Task: estimate the DFT (PBEsol) result for a neutral missing germanium atom (VGe) (site 2 of 13) in SnGe13 (P1, No. 1) (28-atom cell).
Answer: DOS within ~0.4 eV of E_F 0.229 states/eV per atom